Computed values

| crystal | space group | case | functional | remark | ν_res for phonon scattering [THz] |
|---|---|---|---|---|---|
| zinc-blende BN | - | P substitutional on B, uncharged | HSE06 (partly with r2SCAN force constants) + T-matrix | not checked against measurements; from a small supercell, whose images affect the defect strongly | 9.3 |
| sapphire (Al2O3) | - | Bi substitutional on Al, uncharged | r2SCAN + T-matrix | not checked against measurements | 2.9 |
| bixbyite In2O3 | Ia-3 | interstitial Cu, defect charge of +1 | HSE06 (partly with r2SCAN force constants) + T-matrix | not checked against measurements; the defect's scattering is probably a little low; a weak resonance can come from the cell's size | 1.5 |
| 4H-SiC | P63mc | Na on Si's site, 4H polytype, quasi-cubic (k) Si site, charge -3 | HSE06 (partly with r2SCAN force constants) + T-matrix | not checked against measurements; the defect's scattering is probably a little low; a weak resonance can come from the cell's size; from a small supercell, whose images affect the defect strongly | 6.1 |
| zinc-blende AlAs | F-43m | Cl on As's site, charge +2 | r2SCAN + T-matrix | not checked against measurements; the defect's scattering is probably a little low; a weak resonance can come from the cell's size; rough, as an atom is too loosely held to be harmonic | 0.22 |
| w-AlN | - | Sr substitutional on Al, defect charge of -1 | HSE06 (partly with r2SCAN force constants) + T-matrix | not checked against measurements; the defect's scattering is probably a little low; a weak resonance can come from the cell's size | 3.2 |
| C | Fd-3m | Au on C's site, charge -1, 2 unpaired electrons | HSE06 (partly with r2SCAN force constants) + T-matrix | not checked against measurements; leaves out scattering by the defect's spin or reorientation; rough, as its spin state depends on the k-points | 3.2 |
| α-Ga2O3 | R-3c | vacancy on O's site, neutral | HSE06 (partly with r2SCAN force constants) + T-matrix | not checked against measurements; the change in the bonds probably reaches beyond the atoms calculated; a lower structure may have been missed; this charge state may not be the stable one | 1.4 |